First-principles data

Q: What does r2SCAN meta-GGA give for interstitial Ti in InAlP2 [P-4m2]?
A: The Q$_{Bader}$(Ti), q = +4 is 1.55 e, the Q$_{Bader}$(Ti), q = +3 is 1.43 e, the Q$_{Bader}$(Ti), q = +2 is 1.29 e, the Q$_{Bader}$(Ti), q = +1 is 1.05 e and the Q$_{Bader}$(Ti), q = 0 is 0.98 e.

Q: What does HSE06 hybrid DFT give for Ti substitutional at the W site of freestanding single-layer 2H-WTe$_{2}$ (remark: such sites, shapes and spins missed their lab check)?
A: The net atomic charge of Ti from Bader analysis, charge state -1 is 1.42 e, the net spin polarization N_↑ − N_↓ in the -2 charge state is 0.0 Bohr magnetons, the nearest-neighbor Ti–Te distance in charge state -2 is 2.72 angstrom and the net atomic charge of Ti from Bader analysis, charge state -2 is 1.42 e.

Q: What does r2SCAN meta-GGA give for an interstitial titanium atom ($\mathrm{Ti_{i}}$) in zircon-type ZrSiO$_{4}$ (remark: this charge state isn't settled)?
A: The Q$_{Bader}$(Ti), q = +1 is 1.48 e and the Q$_{Bader}$(Ti), q = 0 is 1.23 e.